Within AK13, Sr4Sn2TeSe5 (space group C2/m, no. 12) is found to have a hole effective mass m_h* harmonically averaged over directions of 0.615 mₑ.
Within SG4, Zr2Cu2GaAl (space group P-6m2, no. 187) is found to have a density of electronic states g(E) within roughly 0.2 eV on either side of the Fermi level of 0.821 states/eV per atom.
Sr3CuAg2As3 (space group R32, no. 155) (P = 6 GPa) was studied in TM, where its density of electronic states g(E) within roughly 0.2 eV on either side of the Fermi level equals 0.197 states/eV per atom.
Within r2SCAN meta-GGA, LiNbOsSn (space group F-43m, no. 216) is found to have a m_e* of 0.38 mₑ.
SiSSe (space group Ima2, no. 46) (ε_biax = +2% in the (010) plane) was studied in r2SCAN+D3(BJ) (remark: without LO-TO splitting), where its highest optical phonon frequency at Γ equals 576 cm^-1.
Sr2PtSe (space group P4/mmm, no. 123) (at the lattice parameters of Ba2PtSe) was studied in HSE06 hybrid DFT, where its calculated minimum vertical band gap equals 1.739 eV.
Within PBEsol on HSE06 bands + spin-orbit coupling, ordered MgS0.5Te0.5 (space group P3m1, no. 156) (ε_biax = +1.5% in the (0001) plane) is found to have an orientation-averaged electron mobility at room temperature of 192.1 cm²/Vs, an average electron mobility μ_e parallel to the strain plane at room temperature of 190.0 cm²/Vs, an out-of-plane component of the electron mobility μ_n under in-plane strain (300 K) of 196.2 cm²/Vs, a directionally averaged hole mobility at room temperature of 29.29 cm²/Vs and a mean in-plane hole mobility at room temperature (plane of strain) of 43.11 cm²/Vs.
Within PET-OMat-S (machine-learned potential), BaLaAuGa (space group F-43m, no. 216) is found to have a lowest zone-center optical phonon frequency (negative if imaginary) of 47.62 cm^-1.
WZnAl2 (space group I-4m2, no. 119) (ε_biax = +2% in the (001) plane) was studied in SOGGA, where its density of electronic states g(E) within roughly 0.2 eV on either side of the Fermi level equals 0.143 states/eV per atom, its strain energy E_s equals 12.51 meV/atom and its average in-plane stress (tensile positive) equals 6.843 GPa.
NaAg2BiCl6 (space group R3, no. 146) was studied in PET-OMat-S (machine-learned potential), where its elastic stiffness c44 equals 4.88 GPa, its Γ-point frequency of the computational cell's topmost phonon branch equals 240.9 cm^-1, its Poisson's ratio (Voigt–Reuss–Hill average) equals 0.400, its longitudinal sound velocity v_l (polycrystalline) equals 2.827 km s⁻¹, its transverse sound velocity v_t of the polycrystalline aggregate equals 1.156 km s⁻¹ and its θ_D from elastic constants equals 129.7 K.
GaAl2P3 (space group P63mc, no. 186) was studied in HSE06 hybrid DFT, where its mean atomic volume equals 20 A^3/atom.
Within HSE06 hybrid DFT, In3Al2GaP5Bi (space group Cm, no. 8) is found to have an enthalpy of formation of -0.3 eV/atom.
Tl2BaSn2Te4 (space group C2/m, no. 12) was studied in MACE-MPA-0 (machine-learned potential) (remark: without LO-TO splitting), where its highest optical phonon frequency at Γ equals 138 cm^-1.
BaGaAlSe4 (space group P4/nbm) was studied in PET-OMat-S (machine-learned potential), where its polycrystalline shear modulus in the Voigt-Reuss-Hill approximation equals 13.80 GPa, its Young's modulus (Voigt–Reuss–Hill average) equals 35.17 GPa, its elastic stiffness c11 equals 41.58 GPa, its elastic stiffness c12 equals 16.50 GPa, its elastic stiffness c13 equals 13.24 GPa and its elastic stiffness c33 equals 68.43 GPa.
In3AlP3Sb (space group Pmm2, no. 25) (ε_biax = +3% in the (100) plane) was studied in revTPSS, where its strain energy E_s equals 16.36 meV/atom and its average in-plane stress (tensile positive) equals 3.369 GPa.
Within HSE06 hybrid DFT, Ba2Sn3O8 (space group C2/m) (+1.5% biaxial strain in the (001) plane, other dimensions held) is found to have an average nearest-neighbor distance ⟨d_NN⟩ of 2.146 Å, a shortest bond length from Sn to its first coordination sphere of 2.050 Å and a longest Sn–X distance (X = first-shell neighbor) of 2.221 Å.
Ba4BiAsO8 (space group Cmmm, no. 65) was studied in r2SCANh, where its calculated band-gap energy equals 2.6 eV.
Within r2SCAN meta-GGA, AuSnIn2 (space group Pm, no. 6) is found to have an average distance from the Sn site to its 9 nearest neighbors of 3.206 Å.
Within r2SCAN meta-GGA, AuSn2Sb (space group R-3m, no. 166) (ε_biax = +1% in the (0001) plane) is found to have a strain along the (0001) plane normal of -1.486 %.
lanthanum arsenate (LaAsO4) (space group I41/amd, no. 141) was studied in HISS, where its calculated band-gap energy equals 7.3 eV.
HfZrPtSe6 (space group P3m1, no. 156) (ε_biax = +1% in the (0001) plane) was studied in optPBE-vdW, where its strain energy E_s equals 2.050 meV/atom and its average in-plane stress (tensile positive) equals 1.310 GPa.
Within PET-OMat-S (machine-learned potential), PtSTe (space group F-43m, no. 216) is found to have a lowest zone-center optical phonon frequency (negative if imaginary) of 70.96 cm^-1.
La2OCl (space group R-3m) was studied in BEEF-vdW, where its density of electronic states g(E) within roughly 0.2 eV on either side of the Fermi level equals 0.784 states/eV per atom, its mean carrier speed at the Fermi energy equals 3.443 10⁵ m/s, its unscreened plasma energy averaged over polarisation directions equals 4.107 eV, its bare in-plane plasma frequency ω_p,ab equals 4.217 eV, its unscreened plasma frequency along c equals 3.877 eV and its mean ρ_0 × λ over crystal directions equals 12.66 10⁻¹⁶ Ω m².
In the lab, AlP (cubic, F-43m) at ambient pressure shows a density of 2.4 g/cm³ (300 K). 2H-aluminum phosphide (P = 6 GPa) was studied in r2SCAN meta-GGA, where its lattice parameter a equals 3.786 Å, its lattice parameter c equals 6.226 Å, its density equals 2.490 g cm⁻³, its average nearest-neighbor distance ⟨d_NN⟩ equals 2.322 Å, its shortest bond length from P to its first coordination sphere equals 2.322 Å and its longest P–X distance (X = first-shell neighbor) equals 2.331 Å.
Within GGA-PBEsol, calcium zirconate (CaZrO3) (space group R-3c, no. 167) (at the lattice parameters of SrZrO3) (remark: without LO-TO splitting) is found to have a highest optical phonon frequency at Γ of 728 cm^-1.
Within HSE06 hybrid DFT, Fr2AsOCl4F (space group I4mm, no. 107) (remark: doubtful: it includes the strain energy of another functional's geometry) is found to have a formation energy referenced to the I4mm phases of Fr2AsOF5 and Fr2AsOCl5 of 3.401 meV/atom.
Within r2SCAN+SOC, IrPt3Rh4 (space group R-3m, no. 166) is found to have a density of electronic states g(E) within roughly 0.4 eV on either side of the Fermi level of 1.386 states/eV per atom and a formation energy referenced to the R-3m phases of IrRh and PtRh of 22.27 meV/atom.
MoRh2 (space group Immm) was studied in GGA-PBEsol, where its enthalpy of formation equals -0.2 eV/atom.
Within HSE06 hybrid DFT, LiHg2BSe4 (space group I-4, no. 82) (remark: doubtful) is found to have a hole effective mass m_h* harmonically averaged over directions of 0.365 mₑ.
Within GGA-PBEsol, Ba2SiS2Se2 (space group P21/m, no. 11) is found to have a bulk modulus of 33 GPa.
Within GGA-PBEsol, ordered Hf0.5Zr0.5Mo2 (space group F-43m, no. 216) (remark: without LO-TO splitting) is found to have a highest optical phonon frequency at Γ of 338 cm^-1.
Cd3ZnSTe3 (space group P3m1, no. 156) was studied in DFT-LDA, where its hole effective mass m_h* harmonically averaged over directions equals 0.151 mₑ.